Simulation summary

| formula | space group | system | method | remark | result |
|---|---|---|---|---|---|
| SnPb3F4Br4 | No. 8 | [010] axis strained uniaxially by -1.6% | rVV10 | - | wavenumber of the lowest-lying optical phonon at the Brillouin zone centre (negative if imaginary) 27.82 cm^-1 |
| LuGa4N5 | No. 87 | - | PET-OMAD-S+D3(BJ) (machine-learned potential) | - | wavenumber of the lowest-lying optical phonon at the Brillouin zone centre (negative if imaginary) -118.0 cm^-1 |
| Cu2AlTlSe4 | No. 82 | - | DFT-r2SCAN | - | wavenumber of the lowest-lying optical phonon at the Brillouin zone centre (negative if imaginary) 54.41 cm^-1; average κL at 300 K 3.382 W/mK; κL perpendicular to c at 300 K 3.479 W/mK; lattice thermal conductivity κL along c at 300 K 3.189 W/mK; lattice thermal conductivity (κxx + κyy + κzz)/3 at 300 K with one isotope per element 3.398 W/mK |
| Hf2Sn | No. 65 | (100)-plane biaxial strain: +1% | DFT-r2SCAN | - | wavenumber of the lowest-lying optical phonon at the Brillouin zone centre (negative if imaginary) 84.90 cm^-1 |
| SrInClBr2 | P21/m | +2.4% biaxial strain in the (001) plane, other dimensions held | DFT-PBEsol | - | wavenumber of the lowest-lying optical phonon at the Brillouin zone centre (negative if imaginary) 27.22 cm^-1; one-third of the trace of the high-frequency dielectric tensor 3.837; long-wavelength refractive index n∞ averaged over polarisation directions 1.959 |
| Sr2NbO4 | No. 139 | at p = 10 GPa | MACE-MPA-0 (machine-learned potential) | - | wavenumber of the lowest-lying optical phonon at the Brillouin zone centre (negative if imaginary) 99.54 cm^-1 |
| C15 NbCo2 | No. 227 | (001)-plane biaxial strain: +3% | DFT-HSE06 | - | wavenumber of the lowest-lying optical phonon at the Brillouin zone centre (negative if imaginary) -95.72 cm^-1 |
| NaNCO | No. 148 | same cell size and shape as AgNCO | DFT-PBEsol | - | wavenumber of the lowest-lying optical phonon at the Brillouin zone centre (negative if imaginary) 55.11 cm^-1; one-third of the trace of the high-frequency dielectric tensor 2.162; long-wavelength refractive index n∞ averaged over polarisation directions 1.470; birefringence (ne − no) 0.286 |
| Sr6SnPbNF | No. 216 | - | DFT (LDA) | - | wavenumber of the lowest-lying optical phonon at the Brillouin zone centre (negative if imaginary) 20.16 cm^-1 |
| ordered Mg0.5Cd0.5S0.5Se0.5 | No. 25 | - | DFT-r2SCAN | - | wavenumber of the lowest-lying optical phonon at the Brillouin zone centre (negative if imaginary) 66.43 cm^-1; average κL at 300 K 9.772 W/mK; lattice thermal conductivity (κxx + κyy + κzz)/3 at 300 K with one isotope per element 10.16 W/mK |
| GeNH6F | R3m | - | rVV10 | - | wavenumber of the lowest-lying optical phonon at the Brillouin zone centre (negative if imaginary) -210.8 cm^-1 |
| ZnO | P3m1 | +2.4% biaxial strain in the (0001) plane | DFT-HSE06 | - | wavenumber of the lowest-lying optical phonon at the Brillouin zone centre (negative if imaginary) 63.46 cm^-1 |
| CdHgZn4Se6 | P3m1 | - | DFT-r2SCAN | - | wavenumber of the lowest-lying optical phonon at the Brillouin zone centre (negative if imaginary) 19.37 cm^-1 |
| CuTlGeS4 | I-4 | - | PET-OMat-S (machine-learned potential) | - | wavenumber of the lowest-lying optical phonon at the Brillouin zone centre (negative if imaginary) 64.06 cm^-1 |
| Ba2RuInO6 | Fm-3m | - | SevenNet-0 (machine-learned potential) | not the ground state | wavenumber of the lowest-lying optical phonon at the Brillouin zone centre (negative if imaginary) -44.42 cm^-1 |
| CaRuN | P42/mmc | - | DFT-HSE06 | - | wavenumber of the lowest-lying optical phonon at the Brillouin zone centre (negative if imaginary) 110.4 cm^-1 |
| NbNiCuIn | No. 216 | - | DFT-PBEsol | - | wavenumber of the lowest-lying optical phonon at the Brillouin zone centre (negative if imaginary) 136.1 cm^-1 |
| SrCaO2 | P4/mmm | - | DFT-r2SCAN | - | wavenumber of the lowest-lying optical phonon at the Brillouin zone centre (negative if imaginary) 157.2 cm^-1; average κL at 300 K 8.331 W/mK; κL perpendicular to c at 300 K 8.607 W/mK; lattice thermal conductivity (κxx + κyy + κzz)/3 at 300 K with one isotope per element 8.383 W/mK |
| CaAg4P2 | R-3m | - | DFT-r2SCAN | - | wavenumber of the lowest-lying optical phonon at the Brillouin zone centre (negative if imaginary) 48.40 cm^-1 |
| ordered PbS0.25Se0.5Te0.25 | No. 160 | - | PET-OMAD-S (machine-learned potential) | - | wavenumber of the lowest-lying optical phonon at the Brillouin zone centre (negative if imaginary) 35.19 cm^-1 |
| Hf2TiSiC4 | No. 156 | - | PET-MAD-S 1.6 (machine-learned potential) | - | wavenumber of the lowest-lying optical phonon at the Brillouin zone centre (negative if imaginary) 61.24 cm^-1; average κL at 300 K 35.45 W/mK; κL perpendicular to c at 300 K 46.76 W/mK; lattice thermal conductivity κL along c at 300 K 12.82 W/mK; lattice thermal conductivity (κxx + κyy + κzz)/3 at 300 K with one isotope per element 36.81 W/mK |
| K6H4IBr | No. 12 | - | PET-OMat-S (machine-learned potential) | - | wavenumber of the lowest-lying optical phonon at the Brillouin zone centre (negative if imaginary) 43.44 cm^-1 |
| VFeIrPt | No. 47 | - | DFT-PBEsol | doubtful | wavenumber of the lowest-lying optical phonon at the Brillouin zone centre (negative if imaginary) 85.50 cm^-1 |
| Nb2W5 | No. 166 | (0001)-plane biaxial strain: -0.5% | DFT-PBEsol | - | wavenumber of the lowest-lying optical phonon at the Brillouin zone centre (negative if imaginary) 140.2 cm^-1 |
| Ca2PF | Pmmn | +1% biaxial strain in the (001) plane | DFT-r2SCAN | - | wavenumber of the lowest-lying optical phonon at the Brillouin zone centre (negative if imaginary) 94.81 cm^-1 |
| ordered Sc0.5Al0.5N | No. 26 | - | DFT-PBEsol | - | wavenumber of the lowest-lying optical phonon at the Brillouin zone centre (negative if imaginary) 122.8 cm^-1; average κL at 300 K 36.85 W/mK; lattice thermal conductivity (κxx + κyy + κzz)/3 at 300 K with one isotope per element 36.86 W/mK |
| YPd2Al3 | No. 191 | (10-10)-plane biaxial strain: -1.5% | DFT-HSE06 | - | wavenumber of the lowest-lying optical phonon at the Brillouin zone centre (negative if imaginary) 129.2 cm^-1 |
| VSi2 | No. 180 | same cell size and shape as HfSi2 | DFT-HSE06 | - | wavenumber of the lowest-lying optical phonon at the Brillouin zone centre (negative if imaginary) 96.90 cm^-1 |
| CsMgBeF5 | P1 | - | DFT-PBEsol | - | wavenumber of the lowest-lying optical phonon at the Brillouin zone centre (negative if imaginary) 35.42 cm^-1; one-third of the trace of the high-frequency dielectric tensor 1.888; long-wavelength refractive index n∞ averaged over polarisation directions 1.374 |
| WPd3 | No. 194 | - | DFT-HSE06 | - | wavenumber of the lowest-lying optical phonon at the Brillouin zone centre (negative if imaginary) 94.38 cm^-1 |
| CaCdSn2P4 | No. 82 | - | DFT-r2SCAN | - | wavenumber of the lowest-lying optical phonon at the Brillouin zone centre (negative if imaginary) 63.30 cm^-1 |
| antiperovskite Ti3InN | - | [001] axis strained uniaxially by +3% | SG4 | - | wavenumber of the lowest-lying optical phonon at the Brillouin zone centre (negative if imaginary) 167.6 cm^-1 |